Al-for-Co substitution at the B20 CoSi(001)//O-terminated α-quartz SiO$_{2}$(0001) coincidence interface, A = 1.54 nm² per solute, coincidence lattice of 8:7 surface meshes, azimuthal rotation 0°, SiO$_{2}$ strained by 2.9% and 1.8% by RPBE (remark: not checked against measurements; an idealized interface, with no sites tried inside the SiO2; the partner has distorted; the host has moments that may be an artifact; the interface was relaxed in a higher electronic state) → solute segregation energy to the energetically preferred site from a substitutional site in bulk CoSi (negative if bound) -2.21 eV